formula & space group & case & theory & remark & Franck–Condon shift d$_{FC}$ in charge state +1, from the geometry of charge state 0 [eV] & Huang–Rhys factor S for relaxation in charge state +1 from the geometry of charge state 0 & effective phonon energy ħΩ in charge state +1, along the +1/0 configuration coordinate [meV] & Franck–Condon shift d$_{FC}$ in charge state 0, from the geometry of charge state +1 [eV] & Huang–Rhys factor S for relaxation in charge state 0 from the geometry of charge state +1 & effective phonon energy ħΩ in charge state 0, along the +1/0 configuration coordinate [meV] \\
\hline
wurtzite zinc monoxide & P6$_3$mc & nickel substituting for zinc, net spin moment: 3 μB for charge +1, 2 μB for charge 0 & r2SCAN & such values missed their lab check & 0.64 & 14 & 40 & 0.68 & 15 & 40 \\